Computed values

[DFT-PBE] MnP-type chromium monophosphide: DOS near EF (about ±0.2 eV) = 0.875 states/eV per atom
[DFT (r2SCAN)] ReMoS4 in Pmmn, ultrathin sheet, 1L: DOS near EF (about ±0.2 eV) = 0.478 states/eV per atom
[DFT (r2SCAN)] NiCo2Ir(110) surface in Pmmm, 6.3 Å thick film (remark: not the ground state): DOS near EF (about ±0.2 eV) = 0.865 states/eV per atom, electron spin polarization in an energy window around EF = -59.45 %, largest on-site spin moment = 2.093 Bohr magnetons
[DFT-PBEsol] Sn2AuLi(10-10) surface in P-3m1, 3.8 Å thick film: DOS near EF (about ±0.2 eV) = 0.469 states/eV per atom
[DFT-PBEsol] MoSi2-type ZnTi2(001) surface in I4/mmm, 5.4 Å thick film: DOS near EF (about ±0.2 eV) = 2.586 states/eV per atom
[DFT (r2SCAN)] AgZr2(001) surface in I4/mmm, 11.9 Å thick film: DOS near EF (about ±0.2 eV) = 1.299 states/eV per atom
[rev-vdW-DF2] B1 yttrium antimonide(110) surface, 13.0 Å thick film: DOS near EF (about ±0.2 eV) = 0.262 states/eV per atom
[DFT-PBE] MoVGe4(100) surface in P21/m, 18.9 Å thick film: DOS near EF (about ±0.2 eV) = 0.628 states/eV per atom